First-principles data

Q: What does PBEsol give for LaCuAl2Ga (Fmm2)?
A: The average distance between Al and its 4 nearest neighbours is 2.563 Å.

Task: estimate the WC result for AgGeNS (C2/c, No. 15) (remark: doubtful: it includes the strain energy of another functional's geometry).
Answer: heat of formation 0.15 eV atom⁻¹

Task: estimate the SCAN+rVV10 result for Ga2STe2 (Imm2).
Answer: V/N 28.3 Å^3/atom

Task: estimate the PBEsol result for AuS2Sc (P3m1, No. 156).
Answer: effective mass of electrons 0.79 m_0

Q: What does DD-RSH-CAM give for Br6CdGaRb (P312, No. 149) (on the lattice of RbCdInBr6)?
A: The theoretical minimum direct band gap is 5.300 eV.

Q: What does HSE06 give for MgP4 (magnesium tetraphosphide) (P21/c, No. 14)?
A: The theoretical bandgap energy is 1.21 eV.

Task: estimate the MACE-MPA-0 (machine-learned potential) result for AsCuPdS (P4/nmm, No. 129).
Answer: frequency of the lowest Γ-point optical mode (negative values denote imaginary frequencies) -30.84 cm-1

Q: What does HSE06 give for B11 AgTi (remark: without LO-TO splitting)?
A: The highest-frequency Γ mode without LO–TO splitting is 318 cm-1.